Calculated properties

bare Cu(111) surface, ordered monolayer of the alkyne C10H18 (R-C≡CH → RCC* + ½ H2, R = octyl), 3.64 molecules per nm², 1 per cell by r2SCAN+rVV10 on rev-vdW-DF2 geometries (remark: this kind of calculation missed its lab check; such changes were mostly too negative) => ΔΦ -1.83 eV